At the the Boltzmann equation for a metal (on r2SCAN's electron-phonon coupling, with PBEsol's spin-orbit correction) level, rhombohedral Sc2SiTe (R-3m) shows a mean free path of electrons at 300 K in r2SCAN, with any correction for spin-orbit coupling of 24.7 nm, a phonon-limited resistivity at 300 K in r2SCAN, with any correction for spin-orbit coupling of 21.58 μΩ cm, a resistivity at 300 K of a square wire 8 nm wide in r2SCAN, with any correction for spin-orbit coupling of 78.9 μΩ cm, a Drude lifetime of the electrons at 300 K of 41.6 fs, a ratio of the highest to the lowest resistivity by direction in r2SCAN, with any correction for spin-orbit coupling of 1.16 and a phonon-limited resistivity at 300 K along the best direction in r2SCAN, with any correction for spin-orbit coupling of 20.60 μΩ cm. At the phonons alone in r2SCAN, at 300 K level, orthorhombic Zr3AlN (Cmcm) shows a mean free path of electrons at 300 K in r2SCAN, with any correction for spin-orbit coupling of 5.1 nm and a phonon-limited resistivity at 300 K of 31.80 μΩ cm.